crystal & symmetry & functional & result \\
\hline
Ca2MgMnSe4 & P2/m & r2SCAN & energy above the ground-state hull 43 meV per atom; cohesive energy 4.12 eV/atom; theoretical density 4.27 g cm⁻³ \\
CsAc(HF2)2F2 & C2/c & r2SCAN & calculated lowest direct bandgap 7.48 eV; calculated band-gap energy (incl. SOC) 7.43 eV \\
Sn7Ag2Ca6 & C2/m, no. 12 & r2SCAN & average Ca Bader charge 1.38 e; average Ag Bader charge -0.69 e; average Sn Bader charge -0.99 e \\
HfCaF6 & Cmme, no. 67 & r2SCAN & abs(C_Q) for Hf 1935 MHz; highest nuclear quadrupole resonance frequency of hafnium 413 MHz \\
Pd3Au3In2 & Pmmm & r2SCAN & C44 46.7 GPa; C55 37.6 GPa; C66 43.5 GPa \\
Sb2AsP & Cm, no. 8 & HSE06 & calculated bandgap 0.39 eV \\
BaMgFeF7 & P21/c & r²SCAN+U & mean Bader atomic volume of barium 23.4 Å³; mean Bader atomic volume of magnesium 4.5 Å³; mean Bader atomic volume of iron 7.2 Å³; mean Bader atomic volume of fluorine 13.6 Å³ \\
Al3YGe3 & R-3, no. 148 & r2SCAN & number of 4d electrons per yttrium atom in filled states 1.9; yttrium 4d band centre (filled states only, Fermi level at zero) -3.10 eV; number of 3p electrons per aluminum atom in filled states 1.8; aluminum 3p band centre (filled states only, Fermi level at zero) -4.77 eV; number of 4s electrons per germanium atom in filled states 1.3; germanium 4s band centre (filled states only, Fermi level at zero) -8.88 eV \\